With PET-OMAD-S (machine-learned potential), we obtain for trigonal MgCdSSe (space group P3m1, no. 156) ((0001) biaxial strain, ε = -0.5%) an energy difference ΔE with respect to the unstrained lattice of 0.324 meV per atom and an avg. in-plane stress (+ = tension) of -0.415 GPa.
With SevenNet-l3i5+D3(BJ) (machine-learned potential), we obtain for K2TlPO4 (space group I-42m) (remark: without LO-TO splitting) an ω<sub>max</sub>(Γ) of 935 cm⁻¹.
Calculations on orthorhombic RbNa<sub>2</sub>H<sub>3</sub> (space group Immm, no. 71) with r2SCAN+D4 yield an atomic volume of 18.1 Å³/atom.
With rigid-ion Morse (force field), we obtain for trigonal Ba<sub>2</sub>SrO<sub>3</sub> (space group P-3m1, no. 164) an atomic volume of 19.4 Å³/atom.
Calculations on Ba2AgAu4Bi3 (space group P-4m2) with DFT (PBEsol) yield an atomic volume of 26.9 Å³/atom.
Calculations on rhombohedral CdZn<sub>4</sub>SeTe<sub>4</sub> (space group R3m, no. 160) ((10-10) biaxial strain, ε = -1.2%) with r2SCAN+D4 yield an energy difference ΔE with respect to the unstrained lattice of 2.378 meV per atom and an avg. in-plane stress (+ = tension) of -1.128 GPa.
Calculations on orthorhombic Cu<sub>2</sub>GeSe<sub>3</sub> (space group Imm2, no. 44) ((001) biaxial strain, ε = +0.5%) with AM05 yield a DOS near E<sub>F</sub> (about ±0.2 eV) of 0.152 states/eV per atom.
With DFT (r2SCAN), we obtain for Ag3SO4F (space group P-43m) (-2% uniaxial strain along [110]) (remark: without LO-TO splitting) an ω<sub>max</sub>(Γ) of 1062 cm⁻¹.
With hybrid DFT (HSE06), we obtain for monoclinic Ag<sub>2</sub>Ga<sub>2</sub>STe<sub>3</sub> (space group C2, no. 5) a calculated E<sub>g</sub>^dir of 1.372 eV.
Calculations on orthorhombic Ga<sub>4</sub>PAs<sub>2</sub>Sb (space group Amm2, no. 38) with DFT (PBEsol) (remark: without LO-TO splitting) yield an ω<sub>max</sub>(Γ) of 331 cm⁻¹.
With DFT (r2SCAN), we obtain for HfAl2Mn3 (space group P4/mmm) (+1.8% shear strain between [100] and [001]) a lowest optical-branch frequency at the BZ center (negative for an imaginary mode) of 116.0 cm⁻¹.
With PBEsol+DMFT, we obtain for cubic VPt<sub>3</sub> (space group Pm-3m, no. 221) (+3% strain along the [001] axis, no transverse cell relaxation) a maximum long-time d-shell magnetic moment in the paramagnetic phase of 1.431 μ_B, an instantaneous d-shell moment (maximum over sites) of 2.251 μ_B and a quasiparticle mass enhancement of 2.184.